Compound; Symmetry; Method; Formation enthalpy [eV per atom]
Cs2RbLaF6; P21/c, monoclinic; r²SCAN; -3.52
V3WMo; C2/m, monoclinic; r²SCAN; -0.09
NiPd2Zn; I4/mmm; r²SCAN; -0.28
C31H34Co3O6P3; P1, triclinic; r2SCAN+rVV10; -0.19
HgCdAt4; P-4m2, tetragonal; r2SCAN+rVV10; -0.35
Ba2Pd4AgBi3; P-4m2, tetragonal; r2SCAN+rVV10; -0.62
ytterbium; P63/mmc, hexagonal; r²SCAN; 0.01
Mg2Pd13; P-1, triclinic; r²SCAN; -0.25
CaIr4Ga6; I-42m, tetragonal; r²SCAN; -0.48
YScBiTe; R3m, rhombohedral; r2SCAN+rVV10; -1.18
K4GeBr6; P4/mnc; r2SCAN+rVV10; -1.59
LaBi3Mn8O20; Pm; r2SCAN+U; -2.02
Ba2SrRuO6; I4/m; r²SCAN; -2.35
Ag4SeF2; Fdd2; r²SCAN; -0.73
KIn(SO4)2; C2/m, monoclinic; r²SCAN; -1.76
MgZn11Ga; C2/m, monoclinic; r²SCAN; 0.02